DFT results

ordered Si$_{0.5}$Ge$_{0.5}$ (P2$_{1}$/m) | CHGNet 0.3.0 (machine-learned potential) | lowest optical-branch frequency at the BZ center (negative for an imaginary mode) 40.28 cm^-1
NbO$_{8}$SbSc$_{2}$ (Cm) | DFT (PBEsol) | lowest optical-branch frequency at the BZ center (negative for an imaginary mode) 73.63 cm^-1 | mean electronic dielectric constant ε$_{∞}$ 4.354 | static refractive index n(0) averaged over directions 2.087
Co$_{2}$Mn$_{3}$O$_{5}$ (R$\bar{3}$m) | CHGNet 0.3.0 (machine-learned potential) | lowest optical-branch frequency at the BZ center (negative for an imaginary mode) 58.81 cm^-1
Cs2AgScCl6 (Fm-3m) | optB88-vdW | lowest optical-branch frequency at the BZ center (negative for an imaginary mode) 43.43 cm^-1
AsBi$_{3}$Ga$_{4}$ (Amm2) | DFT (PBE) | lowest optical-branch frequency at the BZ center (negative for an imaginary mode) 26.27 cm^-1
Ga$_{3}$W$_{2}$ (P4/m) | PET-OMat-S (machine-learned potential) | lowest optical-branch frequency at the BZ center (negative for an imaginary mode) 56.09 cm^-1
ordered Cd$_{0.5}$Hg$_{0.5}$Te (P3m1), -0.5% axial strain in the [11$\bar{2}$0] direction | PET-OMAD-S (machine-learned potential) | lowest optical-branch frequency at the BZ center (negative for an imaginary mode) 19.18 cm^-1
hcp palladium | r2SCAN meta-GGA | lowest optical-branch frequency at the BZ center (negative for an imaginary mode) 62.16 cm^-1
tetragonal germania | vdW-DF-cx (remark: doubtful: the differences between the cells may be largely numerical noise or rounding) | lowest optical-branch frequency at the BZ center (negative for an imaginary mode) 87.16 cm^-1
Y2O2Se (P-3m1), -1% uniaxial strain along [0001] | DFT (PBE) | lowest optical-branch frequency at the BZ center (negative for an imaginary mode) 134.9 cm^-1 | mean electronic dielectric constant ε$_{∞}$ 5.527
B$_{4}$CoPd$_{3}$ (Pm) | PET-OMat-S (machine-learned potential) | lowest optical-branch frequency at the BZ center (negative for an imaginary mode) 95.34 cm^-1
CdPb$_{3}$Te$_{4}$ (R$\bar{3}$m) | DFT (PBEsol) | lowest optical-branch frequency at the BZ center (negative for an imaginary mode) 40.33 cm^-1
Ag$_{2}$Y (I4/mmm) | MACE-MPA-0 (machine-learned potential) | lowest optical-branch frequency at the BZ center (negative for an imaginary mode) 95.50 cm^-1
tetradymite-type Sb$_{2}$SeTe$_{2}$, -2% (0001) biaxial strain | DFT-LDA | lowest optical-branch frequency at the BZ center (negative for an imaginary mode) 50.72 cm^-1
PbSnTe2 (R-3m) | DFT-LDA | lowest optical-branch frequency at the BZ center (negative for an imaginary mode) 33.18 cm^-1
AlFeNi$_{3}$Pd$_{3}$ (P$\bar{4}$m2) | EAM (force field) | lowest optical-branch frequency at the BZ center (negative for an imaginary mode) 101.2 cm^-1
ordered MgS$_{0.5}$Te$_{0.5}$ (P3m1), (11$\bar{2}$0) plane strained biaxially by +2.4%, remaining dimensions unchanged | PET-OMAD-S (machine-learned potential) | lowest optical-branch frequency at the BZ center (negative for an imaginary mode) 57.79 cm^-1
ordered Cd$_{0.5}$Zn$_{0.5}$SiO$_{3}$ (R3) | DFT (PBEsol) | lowest optical-branch frequency at the BZ center (negative for an imaginary mode) 104.2 cm^-1 | mean electronic dielectric constant ε$_{∞}$ 3.986 | static refractive index n(0) averaged over directions 1.996 | optical anisotropy Δn (n$_{e}$ − n$_{o}$) 0.085
AlCa$_{2}$O$_{6}$Ta (P4/mmm) | DFT (PBEsol) | lowest optical-branch frequency at the BZ center (negative for an imaginary mode) -95.12 cm^-1 | mean electronic dielectric constant ε$_{∞}$ 4.584 | static refractive index n(0) averaged over directions 2.141 | optical anisotropy Δn (n$_{e}$ − n$_{o}$) -0.026
ordered Si$_{3.5}$Ge$_{0.5}$C$_{3}$ (Cm) | PET-OMAD-S (machine-learned potential) | lowest optical-branch frequency at the BZ center (negative for an imaginary mode) 38.33 cm^-1
KAgCl$_{2}$ (potassium dichloroargentate) (P4/mmm) | PET-OMat-S (machine-learned potential) | lowest optical-branch frequency at the BZ center (negative for an imaginary mode) -66.01 cm^-1
FeB-type TiSi (Pnma), +3% uniaxial strain along [010] | r2SCAN meta-GGA | lowest optical-branch frequency at the BZ center (negative for an imaginary mode) 175.5 cm^-1
CuAl (P-6m2) | PET-OMAD-S (machine-learned potential) | lowest optical-branch frequency at the BZ center (negative for an imaginary mode) 166.7 cm^-1
LiSbTe$_{2}$ (P$\bar{3}$m1), -2% axial strain in the [0001] direction | vdW-DF-cx | lowest optical-branch frequency at the BZ center (negative for an imaginary mode) 63.19 cm^-1
MgPbO2 (P4mm) | rev-vdW-DF2 | lowest optical-branch frequency at the BZ center (negative for an imaginary mode) 179.8 cm^-1
Si5C3 (P-43m), +3% biaxial strain in the (001) plane, other dimensions held | non-SCC DFTB (tight binding) | lowest optical-branch frequency at the BZ center (negative for an imaginary mode) 233.3 cm^-1
CsVBr3 (P63/mmc) | r2SCAN meta-GGA (remark: not the ground state) | lowest optical-branch frequency at the BZ center (negative for an imaginary mode) 33.25 cm^-1
ClIn$_{2}$P (R3m) | PET-OMAD-S+D3(BJ) (machine-learned potential) | lowest optical-branch frequency at the BZ center (negative for an imaginary mode) 37.36 cm^-1
D022 titanium trialuminide (I4/mmm), -2.4% axial strain in the [110] direction | PET-OMat-S (machine-learned potential) | lowest optical-branch frequency at the BZ center (negative for an imaginary mode) 202.4 cm^-1
ordered Ge$_{0.25}$Si$_{0.75}$ (Imm2) | r2SCAN meta-GGA | lowest optical-branch frequency at the BZ center (negative for an imaginary mode) 80.47 cm^-1
orthorhombic nickel monosilicide (Pnma), +2% (001) biaxial strain | PET-OMat-S (machine-learned potential) | lowest optical-branch frequency at the BZ center (negative for an imaginary mode) 150.3 cm^-1
chalcopyrite cadmium germanium arsenide (I$\bar{4}$2d), -0.75% (001) biaxial strain | r2SCAN meta-GGA (remark: doubtful: differences from other cells or methods may come from unequal k-meshes, smearings or other settings) | lowest optical-branch frequency at the BZ center (negative for an imaginary mode) 46.19 cm^-1